Ga2Al3P3As2 (#44), at 3 GPa | r2SCAN (remark: without LO-TO splitting) | highest Γ-point phonon frequency 452 cm^-1
KInO2 (#194), +1% biaxial strain in the (11-20) plane | LDA | lowest zone-center optical phonon frequency (negative if imaginary) 56.16 cm^-1
CuGe2P3 (#8) | r2SCAN | D(E) averaged from about 0.4 eV below to about 0.4 eV above EF 0.075 states/eV per atom
VNi2Ag (#123) | HISS | cell volume per atom 12.6 Å³ per atom
Cd4SSe3 (#160) | PET-OMat-S (machine-learned potential) | cell volume per atom 28.9 Å³ per atom
InGa4P2As3 (R3m) | DD-r2SCANH | calculated energy band gap 1.46 eV
In5PSb4 (#44) | HSE06 | calculated energy band gap 0.24 eV
KAg2PTe4 (I-42m) | SevenNet-l3i5 (machine-learned potential) | ΔEf -0.25 eV atom⁻¹
zinc blende SrO (#216) | r2SCANh | calculated lowest direct bandgap 4.469 eV [lab value: SrO (phase not stated): smallest direct gap = 5.79 eV (2 K, at X)]
AgPS (#62), -2.4% biaxial strain in the (001) plane | r2SCAN (remark: without LO-TO splitting) | highest Γ-point phonon frequency 525 cm^-1
Y2PdAl6 (#164) | OFR2 | calculated energy band gap 0.00 eV
La3Ga2 (I4/mmm), -1.5% biaxial strain in the (001) plane | r2SCAN | D(E) averaged from about 0.2 eV below to about 0.2 eV above EF 1.055 states/eV per atom | E_strain 1.786 meV per atom | direction-averaged in-plane stress σip (positive for tension) -0.685 GPa
Cd2AsI (I-42d), at 1 GPa | r2SCAN | calculated energy band gap 1.16 eV
Pb2Zn2S3Se (#166) | r2SCAN | cell volume per atom 21.6 Å³ per atom
Ca2Mg3Pd (R-3m) | HSE12s | calculated energy band gap 0.00 eV
Co2HfSi2 (I4/mmm), +2% biaxial strain in the (110) plane | HISS | cell volume per atom 13.2 Å³ per atom